- Ge2Sb2Se3S2 in Cm: optB86b-vdW density 5.30 g/cm³, energy above competing phases 22 meV/atom
- CsBa3SnBi in R3m: DFT-r2SCAN density 4.59 g/cm³, energy above competing phases 96 meV/atom, cohesive energy 2.81 eV/atom
- TlSnCl3 in Cmc21: r2SCAN+rVV10 density 4.86 g/cm³, energy above competing phases 30 meV/atom, cohesive energy 3.16 eV/atom
- SrCu2O2 in I41/amd: r2SCAN+rVV10 density 5.71 g/cm³, energy above competing phases 41 meV/atom, cohesive energy 4.73 eV/atom; vs expt.: density = 5.54 g/cm³ (single crystal, X-ray density, X-ray diffraction)
- Cs2GaBiH2 in Imm2: r2SCAN+rVV10 density 5.38 g/cm³, energy above competing phases -40 meV/atom, cohesive energy 2.41 eV/atom
- K2LiAlH3F3 in R3m: DFT-r2SCAN density 2.39 g/cm³, energy above competing phases 12 meV/atom, cohesive energy 3.57 eV/atom
- ZrNbTe2I2 in Imm2: r2SCAN+rVV10 density 6.20 g/cm³, energy above competing phases 30 meV/atom, cohesive energy 4.30 eV/atom
- Ba2IrGa in Amm2: DFT-r2SCAN density 6.89 g/cm³, energy above competing phases 64 meV/atom, cohesive energy 3.91 eV/atom, states at Fermi level 0.44 per eV per atom
- CaMgN2H2 in P3m1: DFT-r2SCAN density 2.42 g/cm³, energy above competing phases 156 meV/atom, cohesive energy 3.68 eV/atom
- ZnInGa3 in I4mm: DFT-r2SCAN density 6.66 g/cm³, cohesive energy 2.43 eV/atom, states at Fermi level 0.327 per eV per atom
- AgYS2 in R-3m: DFT-r2SCAN density 5.05 g/cm³, energy above competing phases 35 meV/atom, cohesive energy 4.76 eV/atom
- ordered PdHg0.5Zn0.5 in I4/mmm: DFT-PBE density 12.17 g/cm³, energy above competing phases 45 meV/atom, cohesive energy 2.50 eV/atom, states at Fermi level 0.23 per eV per atom
- CdInGaTe4 in I-4: r2SCAN+rVV10 density 5.75 g/cm³, energy above competing phases 10 meV/atom, cohesive energy 2.88 eV/atom
- Pd3Hg2 in I4/mmm: r2SCAN+rVV10 density 14.35 g/cm³, energy above competing phases 23 meV/atom, cohesive energy 3.18 eV/atom, states at Fermi level 0.27 per eV per atom
- Li5Pb6 in Immm: r2SCAN+rVV10 density 8.43 g/cm³, energy above competing phases 22 meV/atom, cohesive energy 2.69 eV/atom, states at Fermi level 0.34 per eV per atom
- NaCdO(OH) in Cmcm: r2SCAN+rVV10 density 5.01 g/cm³, energy above competing phases 57 meV/atom, cohesive energy 3.45 eV/atom
- Ba2CaTeO6 in Fm-3m: DFT-r2SCAN density 6.01 g/cm³, cohesive energy 5.18 eV/atom; vs expt.: density = 6.04 g/cm³ (perovskite-type, X-ray density)
- Li3BaCd2P3 in R3m: r2SCAN+rVV10 density 4.31 g/cm³, energy above competing phases 6 meV/atom, cohesive energy 3.03 eV/atom
- Th3OsRhSb3 in P3m1: DFT-r2SCAN density 10.17 g/cm³, energy above competing phases 79 meV/atom, cohesive energy 5.79 eV/atom
- MnPtAs4 in P2/m: DFT-r2SCAN density 8.13 g/cm³, cohesive energy 3.79 eV/atom, states at Fermi level 0.241 per eV per atom
- Ru2Ir7C in R3m: DFT-r2SCAN density 19.56 g/cm³, energy above competing phases 120 meV/atom, cohesive energy 6.92 eV/atom, states at Fermi level 0.80 per eV per atom
- OsAsP in Pmn21: DFT-r2SCAN density 10.31 g/cm³, energy above competing phases 3 meV/atom
- ordered Cs0.5Li0.5Br in I-42d: DFT-r2SCAN density 3.62 g/cm³, energy above competing phases 29 meV/atom, cohesive energy 3.10 eV/atom
- RbNbMoO6 in R3m: DFT-PBE density 4.69 g/cm³, energy above competing phases 140 meV/atom, cohesive energy 5.84 eV/atom